Q: What does DFT (PBEsol) give for the band of the antisymmetric N-C stretch of CH3 bonded to N (the highest in wavenumber of 3 such; one mode per cell) at the reacting site after the step Hf-O-H* + SiH(NMe2)3 → Hf-O-SiH(NMe2)2* + HNMe2 (earlier: HfCl4 binds at O-H and loses Cl as HCl, then H2O replaces the grafted group's Cl with OH, releasing HCl (three times)) on α-cristobalite SiO2(101) with a single-silanol density of 4.9 nm⁻² (1.6 nm² supercell) (remark: the product may have lower forms)?
A: The mean bond distance of the stretching bonds is 1.448 Å.